Simulation summary

NbTaMg4N6 in Cm, +2.4% equibiaxial strain in (100) / r2SCAN meta-GGA / distance from Mg to its farthest first-shell neighbor: 2.173 Å / lattice strain Δd/d0 of the (100) planes: -2.087 %